DFT results

Task: estimate the PBE result for BaPbSr2Hf4O12 [I4/mmm] (+0.5% biaxial strain in the (001) plane).
Answer: energy relative to the unstrained cell 0.695 meV/atom and mean in-plane stress, positive in tension 1.774 GPa

Q: What does PBE give for indium aluminum gallium nitride (In2AlGaN4) [P3m1] ([11-20] axis strained uniaxially by +1.6%) (remark: doubtful: it includes the strain energy of another functional's geometry)?
A: The energy relative to the unstrained cell is -0.576 meV/atom.